In3AlGa2P5Bi (space group Cm); r²SCAN; calculated density: 4.902 g/cm^3; average nearest-neighbor distance: 2.448 angstrom; unit-cell parameter a: 15.27 angstrom; cell parameter along the b axis: 4.103 angstrom; cell parameter along the c axis: 9.820 angstrom; angle between the a and c axes of the conventional cell: 105.5 degrees